Co3RuGeSi3 (R3, #146)
functional: DFT (PBEsol)
remark: doubtful: it includes the strain energy of another functional's geometry
heat of formation: -0.57 eV per atom

ScZnGaO4 (R3m)
functional: DFT (PBEsol)
heat of formation: -2.22 eV per atom